r2SCAN meta-GGA predicts that monoclinic NiPdAg₂O₄ [P2/m, No. 10] ((001) biaxial strain, ε∥ = +2%, ε⊥ = 0) has a mean distance to the nearest neighbour of 2.002 Å, a shortest distance from Ag to its first shell of neighbours of 2.137 Å and a longest distance from Ag to its first shell of neighbours of 2.173 Å.
HSE06 hybrid DFT gives cubic rubidium auride [Fm3̄m, No. 225] (same cell size and shape as CsAu) a mean distance to the nearest neighbour of 3.722 Å and a mean distance from the Rb site to its 6 nearest neighbours of 3.722 Å.
r2SCAN meta-GGA predicts that tetragonal NaAg₄Br₅ [I4/mmm, No. 139] (same cell size and shape as NaAg₄Cl₅) has a mean distance to the nearest neighbour of 2.771 Å and a mean distance from the Br site to its 6 nearest neighbours of 2.778 Å.
r2SCAN meta-GGA predicts that hexagonal Ag₅Pd [P6̄2m, No. 189] (same cell size and shape as Ag₅In) has a mean distance to the nearest neighbour of 2.906 Å and a mean distance from the Pd site to its 12 nearest neighbours of 2.930 Å.
DFT (PBEsol) gives tetragonal Mo₂H [I4₁/amd, No. 141] (same cell size and shape as V₂H) a mean distance to the nearest neighbour of 1.847 Å and a mean distance from the Mo site to its first shell of neighbours of 1.847 Å.
HSE06 hybrid DFT gives tetragonal PbSr₃S₄ [P4/mmm, No. 123] (same cell size and shape as BaSr₃S₄) a mean distance to the nearest neighbour of 3.052 Å and a mean distance from the Pb site to its 6 nearest neighbours of 3.068 Å.
r2SCAN meta-GGA gives monoclinic BaSr₄N₂Se₂ [C2/m, No. 12] (same cell size and shape as BaSr₄N₂S₂) a mean distance to the nearest neighbour of 2.661 Å and a mean distance from the Se site to its 7 nearest neighbours of 3.162 Å.
r2SCAN meta-GGA predicts that tetragonal Mn₂C [I4/mcm, No. 140] (same cell size and shape as Mn₂B) has a mean distance to the nearest neighbour of 2.092 Å and a mean distance from the C site to its 10 nearest neighbours of 2.103 Å.
HSE06 hybrid DFT predicts that triclinic Bi₂Sb₄O₈Se [P1̄, No. 2] (same cell size and shape as Bi₂Sb₄O₈S) has a mean distance to the nearest neighbour of 2.035 Å and a mean distance from the Se site to its 12 nearest neighbours of 3.412 Å.
DFT (PBEsol) predicts that tetragonal FeCo₄Ge₃ [P4/mmm, No. 123] has a mean distance to the nearest neighbour of 2.467 Å, a lattice constant a of 2.889 Å, a lattice constant c of 11.21 Å and a mean distance from the Ge site to its first shell of neighbours of 2.609 Å.
r2SCAN meta-GGA gives rhombohedral Ga₇P₂As₃Sb₂ [R3m, No. 160] (same cell size and shape as In₇P₂As₃Sb₂) a mean distance to the nearest neighbour of 2.612 Å and a mean distance from the Ga site to its 4 nearest neighbours of 2.678 Å.
HSE06 hybrid DFT gives rhombohedral MgHgZn₂S₄ [R3m, No. 160] ((0001) biaxial strain, ε∥ = +2.4%, ε⊥ = 0) a mean distance to the nearest neighbour of 2.421 Å, a shortest distance from Mg to its first shell of neighbours of 2.475 Å and a longest distance from Mg to its first shell of neighbours of 2.479 Å.
DFT (PBEsol) predicts that Sn3MgSSe3 [R3m] (on the lattice of Sn3CdSSe3) has a mean distance to the nearest neighbour of 2.869 Å and a mean distance from the Mg site to its 6 nearest neighbours of 2.765 Å.
r2SCAN meta-GGA predicts that Ti2N2Se [P-3m1] (on the lattice of Hf2N2Se) has a mean distance to the nearest neighbour of 2.191 Å and a mean distance from the Ti site to its 4 nearest neighbours of 2.076 Å.
r2SCAN meta-GGA predicts that hexagonal cesium magnesium tribromide [P6₃/mmc, No. 194] (same cell size and shape as CsMgCl₃) has a mean distance to the nearest neighbour of 2.818 Å and a mean distance from the Br site to its 2 nearest neighbours of 2.612 Å.
r2SCAN meta-GGA predicts that trigonal B₄N₂PAs [P3m1, No. 156] (strained +1.5% in shear between [112̄0] and [0001]) has a mean distance to the nearest neighbour of 1.708 Å, a shortest distance from As to its first shell of neighbours of 1.912 Å and a longest distance from As to its first shell of neighbours of 2.062 Å.
r2SCAN meta-GGA gives tetragonal TiZn₂Si [P4/mmm, No. 123] ((001) biaxial strain, ε∥ = +2%, ε⊥ = 0) a mean distance to the nearest neighbour of 2.710 Å, a shortest distance from Si to its first shell of neighbours of 2.710 Å and a longest distance from Si to its first shell of neighbours of 2.760 Å.
r2SCAN meta-GGA predicts that cubic titanium trialuminide ((001) biaxial strain, ε∥ = +1%, ε⊥ = 0) has a mean distance to the nearest neighbour of 2.811 Å, a shortest distance from Al to its first shell of neighbours of 2.811 Å and a longest distance from Al to its first shell of neighbours of 2.825 Å.
r2SCAN meta-GGA predicts that orthorhombic GaAl₇N₈ [Cmmm, No. 65] ((001) biaxial strain, ε∥ = +2%, ε⊥ = 0) has a mean distance to the nearest neighbour of 2.041 Å, a shortest distance from Al to its first shell of neighbours of 2.016 Å and a longest distance from Al to its first shell of neighbours of 2.089 Å.
r2SCAN meta-GGA gives tetragonal Sn₄S₃Se [P4/mmm, No. 123] (same cell size and shape as Pb₄S₃Se) a mean distance to the nearest neighbour of 2.973 Å and a mean distance from the Sn site to its 6 nearest neighbours of 3.015 Å.
DFT (PBEsol) predicts that monoclinic PbCd₃Se₂Te₂ [Cm, No. 8] (same cell size and shape as PbGe₃Se₂Te₂) has a mean distance to the nearest neighbour of 2.895 Å and a mean distance from the Cd site to its first shell of neighbours of 2.905 Å.
r2SCAN meta-GGA predicts that orthorhombic In₃Al₂P₄Sb [Imm2, No. 44] (same cell size and shape as In₃Al₂P₄As) has a mean distance to the nearest neighbour of 2.452 Å and a mean distance from the Sb site to its 4 nearest neighbours of 2.645 Å.
r2SCAN meta-GGA predicts that tetragonal CuAl₃As₂Se₂ [P4̄m2, No. 115] (same cell size and shape as CuAl₃As₂Te₂) has a mean distance to the nearest neighbour of 2.530 Å and a mean distance from the Se site to its 4 nearest neighbours of 2.533 Å.
r2SCAN meta-GGA predicts that monoclinic Sc₂InAlN₄ [Pm, No. 6] ((010) biaxial strain, ε∥ = +1.5%, ε⊥ = 0) has a mean distance to the nearest neighbour of 2.020 Å, a shortest distance from In to its first shell of neighbours of 2.181 Å and a longest distance from In to its first shell of neighbours of 2.243 Å.
r2SCAN meta-GGA predicts that MgCd4S3Te2 [R3m] (on the lattice of MgZn4S3Te2) has a mean distance to the nearest neighbour of 2.463 Å and a mean distance from the Cd site to its 4 nearest neighbours of 2.480 Å.
r2SCAN meta-GGA predicts that ZnLaRu2Ge2 [P4mm] (on the lattice of MgLaRu2Ge2) has a mean distance to the nearest neighbour of 2.601 Å and a mean distance from the Zn site to its 10 nearest neighbours of 2.981 Å.
r2SCAN meta-GGA predicts that LaCd2SnGe [I4mm] (on the lattice of LaAg2SnGe) has a mean distance to the nearest neighbour of 2.771 Å and a mean distance from the Cd site to its 4 nearest neighbours of 2.742 Å.
r2SCAN meta-GGA predicts that rhombohedral Zr₄CN₃ [R3̄m, No. 166] (strained +3% in shear between [0001] and [11̄00]) has a mean distance to the nearest neighbour of 2.285 Å, a shortest distance from C to its first shell of neighbours of 2.293 Å and a longest distance from C to its first shell of neighbours of 2.324 Å.
r2SCAN meta-GGA predicts that tetragonal In₄AlSb₅ [I4̄m2, No. 119] (strained +0.75% in shear between [110] and [001]) has a mean distance to the nearest neighbour of 2.790 Å, a shortest distance from In to its first shell of neighbours of 2.824 Å and a longest distance from In to its first shell of neighbours of 2.837 Å.
r2SCAN meta-GGA gives orthorhombic CaYGe₂ [Amm2, No. 38] (same cell size and shape as CaYSi₂) a mean distance to the nearest neighbour of 2.773 Å and a mean distance from the Ge site to its 2 nearest neighbours of 2.575 Å.
r2SCAN+rVV10 gives monoclinic HfPt₄S₁₀ [C2/m, No. 12] (same cell size and shape as HfSn₄S₁₀) a mean distance to the nearest neighbour of 2.431 Å and a mean distance from the Pt site to its 6 nearest neighbours of 2.424 Å.
r2SCAN+D3(BJ) gives TiPt2S3Se3 [P3m1] (on the lattice of HfPt2S3Se3) a mean distance to the nearest neighbour of 2.474 Å and a mean distance from the Ti site to its 6 nearest neighbours of 2.571 Å.